RhTlFr2F6 in #225, (110) slab, 6.5 Å film by HSE06 → surface energy 0.19 J/m²
Ru2CaC2 in #139, (100) slab, 5.7 Å film by TM (remark: doubtful: it includes the strain energy of another functional's geometry) → surface energy 1.80 J/m²
InPdTiZr in #99, (110) slab, 12.8 Å film by HSEsol (remark: doubtful: it includes the strain energy of another functional's geometry) → surface energy 1.52 J/m²
Mg2SeTe in P4/mmm, (110) surface, 14.3 Å film by LDA (remark: doubtful: it includes the strain energy of another functional's geometry) → surface energy 0.34 J/m²
Al2ZnPtY in #107, (100) slab, 8.2 Å film by r2SCAN → surface energy 1.46 J/m²
NiCr2S4 in C2/m, (001) surface, 10.3 Å film by r2SCAN (remark: doubtful) → surface energy 1.49 J/m²
Cu4Ta5Ge4 in #87, (101) slab, 3.4 Å film by HSE12s (remark: doubtful: it includes the strain energy of another functional's geometry) → surface energy 2.30 J/m²
Ir5MoV4 in #123, (110) slab, 3.9 Å film by r2SCAN → surface energy 3.09 J/m²
Zn2CaSi2 in #139, (100) slab, 8.3 Å film by PET-MAD-S 1.6 (machine-learned potential) → surface energy 0.95 J/m²
ordered Hg0.75Zn0.25Se in #121, (100) slab, 12.0 Å film by GAM (remark: doubtful: it includes the strain energy of another functional's geometry) → surface energy 0.35 J/m²
Sr5Mg4Zn in P4/mmm, (101) surface, 11.9 Å film by r2SCAN (remark: doubtful: it includes the strain energy of another functional's geometry) → surface energy 0.61 J/m²
CoIrGe4 in #123, (101) slab, 10.0 Å film by HSE06 (remark: doubtful: it includes the strain energy of another functional's geometry) → surface energy 1.03 J/m²